We ran r2SCAN on tetragonal Ti2CoCu (P4/mmm, #123) and found that its normalized volume derivative of the magnetic moment, (V/M)(dM/dV) is 1.28 and its bulk modulus B is 149 GPa. When orthorhombic CuMnTiS4 (Imma, #74) is calculated with r2SCAN, the normalized volume derivative of the magnetic moment, (V/M)(dM/dV) is 0.57 and the bulk modulus B is 87.6 GPa. We ran r2SCAN on tetragonal La2FeZnC (P4/mmm, #123) and found that its normalized volume derivative of the magnetic moment, (V/M)(dM/dV) is 1.08 and its bulk modulus B is 75.6 GPa. When SrCa6La (C2/m) is calculated with r2SCAN, the normalized volume derivative of the magnetic moment, (V/M)(dM/dV) is 0.73 and the bulk modulus B is 17.3 GPa. We ran r2SCAN on tetragonal ScFe2B2 (I4/mmm, #139) and found that its normalized volume derivative of the magnetic moment, (V/M)(dM/dV) is 1.11 and its bulk modulus B is 206 GPa. We ran r2SCAN on tetragonal Ti3Co2 (P4/mmm, #123) and found that its normalized volume derivative of the magnetic moment, (V/M)(dM/dV) is 1.90 and its bulk modulus B is 145 GPa. When B2 VRu (Pm-3m, #221) is calculated with r2SCAN, the normalized volume derivative of the magnetic moment, (V/M)(dM/dV) is 3.39 and the bulk modulus B is 247 GPa. We ran r2SCAN on Cr9CoB6 (I4/m) and found that its normalized volume derivative of the magnetic moment, (V/M)(dM/dV) is 6.35 and its bulk modulus B is 205 GPa. We ran r2SCAN on tetragonal ZrCr2Al4 (I4/mmm, #139) and found that its normalized volume derivative of the magnetic moment, (V/M)(dM/dV) is 1.24 and its bulk modulus B is 106 GPa. When PrFe4Sb12 (Im-3) is calculated with r2SCAN (remark: 4f moments left out), the normalized volume derivative of the magnetic moment, (V/M)(dM/dV) is 5.33 and the bulk modulus B is 75.9 GPa. When orthorhombic DyFe6Ga6 (Immm, #71) is calculated with r2SCAN (remark: 4f moments left out), the normalized volume derivative of the magnetic moment, (V/M)(dM/dV) is 1.14 and the bulk modulus B is 123 GPa. When V6GaAs (Pm-3) is calculated with r2SCAN, the normalized volume derivative of the magnetic moment, (V/M)(dM/dV) is -0.07 and the bulk modulus B is 193 GPa. We ran r2SCAN on hexagonal V4SnC2Se (P-6m2, #187) and found that its normalized volume derivative of the magnetic moment, (V/M)(dM/dV) is 8.58 and its bulk modulus B is 151 GPa. We ran r2SCAN on tetragonal CaY2Sc (P4/mmm, #123) and found that its normalized volume derivative of the magnetic moment, (V/M)(dM/dV) is -0.25 and its bulk modulus B is 34.0 GPa. When tetragonal ErFe2Si2 (I4/mmm, #139) is calculated with r2SCAN (remark: 4f moments left out), the normalized volume derivative of the magnetic moment, (V/M)(dM/dV) is 0.74 and the bulk modulus B is 130 GPa. We ran r2SCAN on orthorhombic La5V3O7S6 (Pmmn, #59) and found that its normalized volume derivative of the magnetic moment, (V/M)(dM/dV) is 0.26 and its bulk modulus B is 110 GPa.